Calculated properties

r2SCAN+rVV10 gives monoclinic (P21/c) Hf0.5Zr0.5O2 with La on 6.25% of the cation sites and compensating vacancies on 1.56% of the O sites (clamped to the polar phase's (111) plane at 0% biaxial strain, in its own lowest orientation, one quasi-random Hf15Zr15La2O63 cell) (remark: the monoclinic phase is strongly distorted) an effective coordination number around La of 6.1, a mean bond length of lanthanum atoms of 2.366 Å, an effective coordination number around Hf of 6.6, a mean bond length of hafnium atoms of 2.115 Å, an effective coordination number around Zr of 6.5 and a mean bond length of zirconium atoms of 2.127 Å.

r2SCAN+rVV10 predicts that La-doped tetragonal (P42/nmc) ZrO2 with La on 12.5% of cation sites and compensating vacancies on 3.12% of O sites (clamped to the polar phase's (001) plane at +2% biaxial strain, in its own lowest orientation, one quasi-random Zr28La4O62 cell) (remark: the tetragonal cell is distorted, and is tetragonal only on average) has an effective coordination number around La of 7.4, a mean bond length of lanthanum atoms of 2.459 Å, an effective coordination number around Zr of 6.3, a mean bond length of zirconium atoms of 2.151 Å, an effective coordination number around O of 3.2 and a mean bond length of oxygen atoms of 2.167 Å.